First-principles data

hexagonal La₂O₃ [P3̄m1, no. 164], Mn on the La site (Mn_La), charge 0, spin 2, about C1 symmetry, nucleus: La with 7 O at 2.35 to 2.73 Å, 3.38 Å from the atom with the most spin, mean of 2 alike by HSE (remark: hardly checked against measurements for such a metal; the isotropic part lacks core polarization) → isotropic ¹³⁹La hyperfine coupling a 4.07 MHz, axial ¹³⁹La hyperfine coupling b (A∥ = a + 2b) 0.52 MHz